Computed values

- amorphous InGaZnO4, O atom (bonded to 1 In, 1 Ga and 1 Zn; 3.73 Å from the defect) at an O vacancy (charge +2; the missing O was bonded to 1 Ga and 2 Zn; nearest metals Zn at 2.0 Å, Zn at 2.0 Å, Ga at 2.6 Å, Ga at 2.9 Å and In at 3.7 Å): r2SCAN (remark: such values missed their lab check; a learned potential made the glass; includes a lasting rearrangement of the glass) ¹⁷O NMR quadrupolar coupling parameter C_Q 5.09 MHz, asymmetry η_Q of the quadrupole coupling tensor 0.06